Computed values

With SCAN, we obtain for CdAlBr5 [Immm] a theoretical band gap E_g of 0.70 eV.
With HSE06 hybrid DFT, we obtain for Sr2LaNbO6 [C2/m] a theoretical band gap E_g of 4.72 eV.
With HISS, we obtain for Li10SiP2Se12 [P42mc] a theoretical band gap E_g of 2.88 eV.
Calculations on SrNi2Ga2 [P4/nmm] with HSE06 hybrid DFT yield a theoretical band gap E_g of 0.00 eV.
Calculations on C12H12Cl4AuN2 [P-1] with HSE06+D3(BJ) (remark: doubtful: a missing or small moment may come from starting with too little spin, or none) yield a theoretical band gap E_g of 0.00 eV.
Calculations on ordered GeS0.5Se0.25Te0.25 [R3m] (R3m order with 10% unlike pairs) with r2SCAN meta-GGA yield a theoretical band gap E_g of 0.00 eV.
Calculations on ordered In1.75Ga0.25AsBi [Pm] (+0.5% uniaxial strain along [010]) with DFT (PBEsol) yield a theoretical band gap E_g of 0.00 eV.
With HSE06 hybrid DFT, we obtain for ZnSnS [P21/m] (on the lattice of HgSnS) a theoretical band gap E_g of 0.00 eV.
Calculations on As4SO7 [P-1] (at 6 GPa) with sX-LDA yield a theoretical band gap E_g of 2.94 eV.
With rVV10, we obtain for C10H6Al2F4N4 [C2/m] a theoretical band gap E_g of 3.49 eV.
With HSE06 hybrid DFT, we obtain for BaSr2MgAs2O [I4mm] a theoretical band gap E_g of 1.73 eV.
With DFT (PBEsol), we obtain for ordered CdGeAs1.5P0.5 [C2] a theoretical band gap E_g of 0.00 eV.
With DD-r2SCANH, we obtain for RhBO3 [R-3c] a theoretical band gap E_g of 2.80 eV.
With HSE06 hybrid DFT, we obtain for Ag2CaSnO4 [P2/m] (on the lattice of K2CaSnO4) a theoretical band gap E_g of 1.00 eV.
With revM06, we obtain for HfTe2I2 [P-1] a theoretical band gap E_g of 3.02 eV.
With HSE06 hybrid DFT, we obtain for ordered Sr3Sn0.5Si0.5O [P4/mmm] a theoretical band gap E_g of 0.23 eV.